1. Hf4CoIr3Sb4 in No. 215: WC calculated largest gap near E_F 1.180 eV, calculated gap between the highest occupied and lowest unoccupied levels 1.180 eV
2. In2GaAlO6 in No. 187, neutral missing O atom (next to 1 Al), 30-site supercell: PBE+D3(BJ) calculated largest gap near E_F 0.966 eV, calculated gap between the highest occupied and lowest unoccupied levels 0.578 eV
3. Sc2AlN3 in No. 10: DFT-PBEsol calculated largest gap near E_F 0.317 eV, calculated gap between the highest occupied and lowest unoccupied levels 0.317 eV
4. Mg3CdZn2Se6 in No. 156, neutral Mg antisite on the Zn site (site 2 of 2), 36-site supercell: DFT-PBEsol calculated largest gap near E_F 1.319 eV, calculated gap between the highest occupied and lowest unoccupied levels 1.319 eV
5. PbFe2ZrO6 in No. 146: DFT-PBE calculated largest gap near E_F 0.877 eV, calculated gap between the highest occupied and lowest unoccupied levels 0.877 eV
6. Na2MgZnAs2 in No. 115, Zn-site Ag, 1-in-4 doping, with -2% equibiaxial strain parallel to (001): DFT-PBE calculated largest gap near E_F 0.440 eV, calculated gap between the highest occupied and lowest unoccupied levels 0.000 eV
7. B3 ZnO, neutral missing O atom, 32-site supercell: PBE0@PBE calculated largest gap near E_F 3.326 eV, calculated gap between the highest occupied and lowest unoccupied levels 3.326 eV [experimental value: undoped ZnO (zinc blende, F-43m): band gap = 3.27 eV]
8. fluorite CdF2 in No. 225, neutral missing Cd atom, 24-site supercell: DFT-HSE06 calculated largest gap near E_F 5.090 eV, calculated gap between the highest occupied and lowest unoccupied levels 0.000 eV, net magnetic moment of the simulation cell (spin only) 2 Bohr magnetons, maximum atom-resolved spin moment 0.159 Bohr magnetons [experimental value: undoped CdF2 (cubic fluorite, Fm-3m): band gap = 8.0 eV]